LaHfRh2 (space group P4/mmm)
functional: PET-OMat-S (machine-learned potential)
lowest q = 0 optical phonon frequency ν_opt (minus sign if imaginary): 55.48 cm-1

Mg3Sc2Au2Zn (space group P-4m2)
functional: SevenNet-l3i5 (machine-learned potential)
lowest q = 0 optical phonon frequency ν_opt (minus sign if imaginary): 14.30 cm-1